Calculated properties

(2×2)-O/Ru(0001) (0.25 ML, hcp hollow), surface Ru atom (bonded to 9 Ru, and to Ru of the adsorbate; 1.2 Å below the adsorbate-free surface's top heavy atom) beside reacted (benzene)(1,3-cyclohexadiene)ruthenium (split into C6H8Ru (on O and Ru) and C6H6 (with no bond to the surface)), surface coverage 0.99 nm⁻²
functional: RPBE ΔSCF on r²SCAN+rVV10 geometries
remark: its lab check passed, but had no case like this; other products may be lower
Ru 3d5/2 core-level binding energy relative to E$_{F}$ (calibrated against one experimental peak): 279.71 eV
E$_{B}$(Ru 3d5/2) − E$_{B}$(substrate Ru 3d5/2): -0.28 eV

pristine Si$_{0.5}$Ge$_{0.5}$(100) with buckled dimers in a p(2×2) arrangement, Ru atom (in O3Ru; bonded to 3 O, and to Si and 2 Ge of the surface) of reacted RuO4 (split into ORu (on Ge and Si), 2 × O (on Ge and Si) and O (on Si)), surface coverage 0.82 nm⁻²
functional: PBEsol ΔSCF on r²SCAN+rVV10 geometries
remark: its lab check passed, but had no case like this; one random arrangement of the alloy; its calibration, in a metal, may not carry over; other products may be lower; less sure for a transition metal in a compound
Ru 3d5/2 core ionization energy (relative to the vacuum level of the surface with no adsorbate, calibrated using one experimental peak): 284.39 eV

hydroxylated α-Al$_{2}$O$_{3}$ (0001) facet with bridge-bonded OH at a surface concentration of 15.3/nm², Ru atom (in a molecule with no bond to the surface; bonded to 7 C) of intact adsorbed tricarbonyl(2,3-dimethylbutadiene)ruthenium, surface coverage 0.73 nm⁻²
functional: PBEsol ΔSCF on r²SCAN+rVV10 geometries
remark: its lab check passed, but had no case like this; its calibration, in a metal, may not carry over; less sure for a transition metal in a compound
Ru 3d5/2 core ionization energy (relative to the vacuum level of the surface with no adsorbate, calibrated using one experimental peak): 285.92 eV